Formula & Symmetry & System & Method & Remark & ¹⁷O Fermi contact term [MHz] & Oxygen-17 anisotropic hyperfine constant b, defined by A∥ = a + 2b [MHz] & Electric quadrupole interaction constant eQV_zz/h of O-17 [MHz] & EFG asymmetry parameter η & Spin density integrated over the atom's Voronoi cell [electrons] & p-projected spin magnetization within the atom's PAW sphere [electrons] \\
\hline
alpha-quartz silicon dioxide & P3$_2$21 & $\mathrm{As_{Si}}$ center, charge 0, spin 1/2, about C2 symmetry, nucleus: O with 2 Si at 1.61 to 1.62 Å, 4.17 Å from the atom with the most spin, mean of 2 alike & HSE06 & this charge is never the stable one & -3.50 & -2.66 & -4.98 & 0.30 & 0.014 & 0.012 \\